## ordered Hf$_{0.5}$Zr$_{0.5}$O$_2$ in I4$_1$/a, (1 1 0) surface, slab thickness = 7.1 Å
LDA results
surface energy per unit area: 1.41 J/m^2

## ordered Sn$_{0.5}$Ge$_{0.5}$S$_{0.5}$Te$_{0.5}$ in R3m, (11-20) surface, slab thickness = 8.2 Å
PET-OMAD-S (machine-learned potential) results
surface energy per unit area: 0.27 J/m^2

## MnS2 in Fd-3m, (001) surface, 4.7 Å film
GGA-PBEsol results
surface energy per unit area: 0.54 J/m^2

## N2 Ti1 W1 in P-3m1, (10-10) surface, slab thickness = 4.9 Å
PET-OMat-S (machine-learned potential) results
surface energy per unit area: 1.50 J/m^2

## rock-salt ScP in Fm-3m, (110) surface, 11.3 Å film
GGA-PBEsol results
remark: doubtful: it includes the strain energy of another functional's geometry
surface energy per unit area: 1.70 J/m^2

## NbGa3 in I4/mmm, (100) surface, 5.7 Å film
GGA-PBE results
surface energy per unit area: 1.55 J/m^2

## WC-type NbN, (11-20) surface, slab thickness = 5.9 Å
MACE-MPA-0 (machine-learned potential) results
surface energy per unit area: 2.38 J/m^2

## orthorhombic Ni$_2$Si, (0 1 0) surface, slab thickness = 5.6 Å
SevenNet-0 (machine-learned potential) results
surface energy per unit area: 1.73 J/m^2

## Cu2 O1 in Pn-3m, (1 1 1) surface, slab thickness = 7.5 Å
GGA-PBE results
surface energy per unit area: 0.76 J/m^2

## Ni1 Ru1 in C2/m, (1 0 0) surface, slab thickness = 12.5 Å
GGA-PBEsol results
remark: doubtful: it includes the strain energy of another functional's geometry
surface energy per unit area: 2.66 J/m^2

## Zr2Si in I4/mcm, (101) surface, 4.1 Å film
PET-MAD-S 1.6 (machine-learned potential) results
surface energy per unit area: 1.98 J/m^2

## ordered PbS$_{0.8}$Se$_{0.2}$ in C2/m, (1 0 0) surface, slab thickness = 12.3 Å
PET-MAD-S 1.6 (machine-learned potential) results
surface energy per unit area: 0.41 J/m^2

## ordered In$_{0.8}$Ga$_{0.2}$Sb in Imm2, (1 0 0) surface, slab thickness = 6.8 Å
r²SCAN results
remark: doubtful: it includes the strain energy of another functional's geometry
surface energy per unit area: 0.48 J/m^2

## Mg2Ag in I4/mmm, (001) surface, 20.2 Å film
SevenNet-0 (machine-learned potential) results
surface energy per unit area: 0.46 J/m^2

## H1 In1 O2 in Pmn2$_1$, (1 0 0) surface, slab thickness = 11.7 Å
revPBE+D3(BJ) results
remark: doubtful: it includes the strain energy of another functional's geometry
surface energy per unit area: 1.56 J/m^2

## Ag1 Al1 O2 in Pna2$_1$, (0 1 0) surface, slab thickness = 10.3 Å
GGA-PBEsol results
surface energy per unit area: 1.43 J/m^2

## C1 In1 Nb1 Sc1 in P6$_3$mc, (10-10) surface, slab thickness = 8.4 Å
GGA-PBE results
surface energy per unit area: 2.03 J/m^2

## Au1 Cu2 in P-3m1, (11-20) surface, slab thickness = 5.4 Å
GGA-PBE results
surface energy per unit area: 1.17 J/m^2

## BaAg2SnSe4 in I222, (001) surface, 4.3 Å film
PET-OMat-S (machine-learned potential) results
surface energy per unit area: 0.22 J/m^2

## C1 Si2 in P3m1, (11-20) surface, slab thickness = 6.4 Å
LDA results
remark: doubtful: it includes the strain energy of another functional's geometry
surface energy per unit area: 1.66 J/m^2

## La1 Ni2 P2 in I4/mmm, (1 0 0) surface, slab thickness = 8.0 Å
LDA results
remark: doubtful: it includes the strain energy of another functional's geometry
surface energy per unit area: 1.51 J/m^2

## P1 Sn1 Sr1 in P4/nmm, (1 0 0) surface, slab thickness = 4.3 Å
PET-OMAD-S (machine-learned potential) results
surface energy per unit area: 0.69 J/m^2

## Hf2Zr2N3 in R3m, (11-20) surface, 6.4 Å film
r2SCAN+rVV10 results
remark: doubtful: it includes the strain energy of another functional's geometry
surface energy per unit area: 2.70 J/m^2

## tetragonal WO3 in P4/ncc, (100) surface, 8.0 Å film
GGA-PBE results
surface energy per unit area: 0.78 J/m^2

## Cd1 In3 in P6$_3$/mmc, (0001) surface, slab thickness = 8.1 Å
GGA-PBE results
surface energy per unit area: 0.30 J/m^2

## Nb1 O4 W1 in Cmmm, (0 1 0) surface, slab thickness = 3.5 Å
GGA-PBEsol results
surface energy per unit area: 1.44 J/m^2

## SnGe4Se2Te3 in Cm, (010) surface, 8.2 Å film
PET-MAD-S 1.6 (machine-learned potential) results
surface energy per unit area: 0.27 J/m^2

## tetragonal BaZn$_2$As$_2$, (1 0 1) surface, slab thickness = 3.9 Å
r²SCAN results
remark: doubtful: it includes the strain energy of another functional's geometry
surface energy per unit area: 0.60 J/m^2

## Cu1 Mn1 in R-3m, (11-20) surface, slab thickness = 5.1 Å
PET-OMat-S (machine-learned potential) results
remark: not the ground state
surface energy per unit area: 1.69 J/m^2

## Se4 Sn1 Zr1 in Imma, (1 1 0) surface, slab thickness = 10.9 Å
GGA-PBE results
surface energy per unit area: 0.19 J/m^2

## Cs2PdI6 in I4/mmm, (100) surface, 8.9 Å film
r²SCAN results
surface energy per unit area: 0.13 J/m^2

## C1 Ge1 Si2 in R3m, (11-20) surface, slab thickness = 3.5 Å
GGA-PBEsol results
surface energy per unit area: 0.91 J/m^2